With B2GP-PLYP-D3(BJ)//ωB97X-D3(BJ), we obtain for the reaction SiCl(OH)₂(g) → Si(OH)₂(g) + Cl(g) (remark: not checked against measurements) an energy required to break the bond at T = 0 K of 2.71 eV.
With PBE0-D3(BJ)//ωB97X-D3(BJ), we obtain for the gas-phase dissociation dmae → (CH3)2NCH2CH2 + O (parent molecule: 2-dimethylaminoethoxyl radical) (remark: not checked against measurements) an energy required to break the bond at T = 0 K of 4.09 eV.